compound	symmetry	case	method	remark	result
Si	-	N-Zn pair (N_Si–Zn_Si), charge-state-specific ground-state geometry	r2SCAN meta-GGA	-	lowest principal value of the elastic dipole (positive if it expands the crystal) (charge 0) -19.4 eV; middle principal value of the elastic dipole (positive if it expands the crystal) (charge 0) -12.5 eV; highest principal value of the elastic dipole (positive if it expands the crystal) (charge 0) -7.5 eV
monoclinic ZrO2	P2_1/c, no. 14	C-vacancy pair (C_O–Va_O), charge-state-specific ground-state geometry	HSE06 hybrid DFT	not checked against measurements	lowest principal value of the elastic dipole (positive if it expands the crystal) (charge -2, Fermi level at the valence band top) 1.6 eV; middle principal value of the elastic dipole (positive if it expands the crystal) (charge -2, Fermi level at the valence band top) 4.6 eV; highest principal value of the elastic dipole (positive if it expands the crystal) (charge -2, Fermi level at the valence band top) 14.4 eV
alpha-Al2O3	R-3c	Ag on Al's site, in its lowest form at each charge	HSE06 hybrid DFT	the supercell may bias an open shell's anisotropy; not checked against measurements	lowest principal value of the elastic dipole (positive if it expands the crystal) (charge -1, Fermi level at the valence band top) 11.1 eV; middle principal value of the elastic dipole (positive if it expands the crystal) (charge -1, Fermi level at the valence band top) 20.7 eV; highest principal value of the elastic dipole (positive if it expands the crystal) (charge -1, Fermi level at the valence band top) 25.8 eV
β-Ga2O3	C2/m	interstitial N, in its lowest form at each charge	DD-r²SCAN	not checked against measurements	lowest principal value of the elastic dipole (positive if it expands the crystal) (charge -1, Fermi level at the valence band top) 6.4 eV; middle principal value of the elastic dipole (positive if it expands the crystal) (charge -1, Fermi level at the valence band top) 10.2 eV; highest principal value of the elastic dipole (positive if it expands the crystal) (charge -1, Fermi level at the valence band top) 17.8 eV
AlN	-	N-N pair (N_i–N_i), charge-state-specific ground-state geometry	r2SCAN meta-GGA	not checked against measurements	lowest principal value of the elastic dipole (positive if it expands the crystal) (charge 0) 15.9 eV; middle principal value of the elastic dipole (positive if it expands the crystal) (charge 0) 19.6 eV; highest principal value of the elastic dipole (positive if it expands the crystal) (charge 0) 35.7 eV
InGaZnO4	P2/m, no. 10	Hf-vacancy pair (Hf_In–Va_In), ordered cation distribution, stable (not metastable) configuration for each charge state	r2SCAN meta-GGA	not checked against measurements	lowest principal value of the elastic dipole (positive if it expands the crystal) (charge -2, Fermi level at the valence band top) -4.1 eV; middle principal value of the elastic dipole (positive if it expands the crystal) (charge -2, Fermi level at the valence band top) -1.5 eV; highest principal value of the elastic dipole (positive if it expands the crystal) (charge -2, Fermi level at the valence band top) -0.4 eV
4H-SiC	-	Ta interstitial, charge-state-specific ground-state geometry	HSE06 hybrid DFT	not checked against measurements	lowest principal value of the elastic dipole (positive if it expands the crystal) (charge +2, Fermi level at the valence band top) 24.0 eV; middle principal value of the elastic dipole (positive if it expands the crystal) (charge +2, Fermi level at the valence band top) 26.5 eV; highest principal value of the elastic dipole (positive if it expands the crystal) (charge +2, Fermi level at the valence band top) 27.2 eV
wurtzite GaN	P63mc	Ca on Ga's site next to a vacancy of Ga, in the lowest form on its migration path	HSE06 hybrid DFT	the pair may not be bound; a rival form or path lies close; not checked against measurements	lowest principal value of the elastic dipole (positive if it expands the crystal) (charge -4, Fermi level at the valence band top) 19.3 eV; middle principal value of the elastic dipole (positive if it expands the crystal) (charge -4, Fermi level at the valence band top) 20.5 eV; highest principal value of the elastic dipole (positive if it expands the crystal) (charge -4, Fermi level at the valence band top) 24.8 eV
monoclinic HfO2	P2_1/c, no. 14	W-vacancy pair (W_Hf–Va_Hf), charge-state-specific ground-state geometry	DD-r²SCAN	not checked against measurements	lowest principal value of the elastic dipole (positive if it expands the crystal) (charge -2, Fermi level at the valence band top) -4.9 eV; middle principal value of the elastic dipole (positive if it expands the crystal) (charge -2, Fermi level at the valence band top) -3.4 eV; highest principal value of the elastic dipole (positive if it expands the crystal) (charge -2, Fermi level at the valence band top) 8.3 eV
HfZrO4	Pc	vacancy of O next to a vacancy of O, an ordered alloy, in its lowest form at each charge	HSE06 hybrid DFT	not checked against measurements	lowest principal value of the elastic dipole (positive if it expands the crystal) (charge -2, Fermi level at the valence band top) -10.2 eV; middle principal value of the elastic dipole (positive if it expands the crystal) (charge -2, Fermi level at the valence band top) 4.7 eV; highest principal value of the elastic dipole (positive if it expands the crystal) (charge -2, Fermi level at the valence band top) 5.7 eV
bixbyite In2O3	Ia-3, no. 206	C-F pair (C_O–F_O), charge-state-specific ground-state geometry	HSE06 hybrid DFT	not checked against measurements	lowest principal value of the elastic dipole (positive if it expands the crystal) (charge -1, Fermi level at the valence band top) 10.2 eV; middle principal value of the elastic dipole (positive if it expands the crystal) (charge -1, Fermi level at the valence band top) 11.3 eV; highest principal value of the elastic dipole (positive if it expands the crystal) (charge -1, Fermi level at the valence band top) 13.5 eV
beta-Si3N4	-	Ge on the N site, charge-state-specific ground-state geometry	DD-r²SCAN	not checked against measurements	lowest principal value of the elastic dipole (positive if it expands the crystal) (charge +1, Fermi level at the valence band top) 4.6 eV; middle principal value of the elastic dipole (positive if it expands the crystal) (charge +1, Fermi level at the valence band top) 37.3 eV; highest principal value of the elastic dipole (positive if it expands the crystal) (charge +1, Fermi level at the valence band top) 37.3 eV
zinc-blende SiGe	-	Ga-Sb pair (Ga_Si–Sb_Si), ordered alloy, lowest-energy configuration for each charge state	DD-r²SCAN	not checked against measurements	lowest principal value of the elastic dipole (positive if it expands the crystal) (charge 0) 8.6 eV; middle principal value of the elastic dipole (positive if it expands the crystal) (charge 0) 8.8 eV; highest principal value of the elastic dipole (positive if it expands the crystal) (charge 0) 8.9 eV
CuAu-I ordered InGaAs2	P-4m2	vacancy of As next to a vacancy of Ga, an ordered alloy, in its lowest form at each charge	DD-r²SCAN	not checked against measurements	lowest principal value of the elastic dipole (positive if it expands the crystal) (charge 0) -1.4 eV; middle principal value of the elastic dipole (positive if it expands the crystal) (charge 0) -0.2 eV; highest principal value of the elastic dipole (positive if it expands the crystal) (charge 0) 4.3 eV
cubic Y2O3	Ia-3	vacancy of O, in its lowest form at each charge	r2SCAN meta-GGA	not checked against measurements	lowest principal value of the elastic dipole (positive if it expands the crystal) (charge 0) 0.6 eV; middle principal value of the elastic dipole (positive if it expands the crystal) (charge 0) 1.6 eV; highest principal value of the elastic dipole (positive if it expands the crystal) (charge 0) 1.9 eV
cubic diamond (C)	-	N-Si pair (N_C–Si_C), charge-state-specific ground-state geometry	r2SCAN meta-GGA	-	lowest principal value of the elastic dipole (positive if it expands the crystal) (charge 0) 19.5 eV; middle principal value of the elastic dipole (positive if it expands the crystal) (charge 0) 22.8 eV; highest principal value of the elastic dipole (positive if it expands the crystal) (charge 0) 45.2 eV